Task: estimate the HISS result for interstitial O near the interface of amorphous HfO2 on amorphous SiO2 (3.4 Å into the amorphous HfO2 from interface 2, bonded to 2 O at charge +2, bonded to 4 Hf at charge -2) (remark: one site in one model; shallow levels aren't counted; includes a wider rearrangement of the stack; the defect moves or rebonds away from this site; its depth differs with its charge).
Answer: equilibrium charge state for E_F = E_VBM of a-HfO2 2 e and defect charge state with the Fermi level at the conduction band edge of amorphous HfO2 -2 e